First-principles data

Q: What does DFT-r2SCAN give for cubic ZnPtPdTi (#216)?
A: The shortest Pd–Zn distance is 2.68 angstrom and the shortest Ti–Pt distance is 2.68 angstrom.

Q: What does r²SCAN+rVV10 give for LaTe (P63/mmc)?
A: The mean Bader charge on lanthanum atoms is 1.43 e and the mean Bader charge on tellurium atoms is -1.43 e.

Q: What does DFT-r2SCAN give for tetragonal AlMoP (#107)?
A: The E_form is -0.5 eV per atom.

Task: estimate the DFT-r2SCAN result for tetragonal SnGa2Mg3 (#123).
Answer: ε′(633 nm) -12 and imaginary part of the dielectric function at 633 nm 17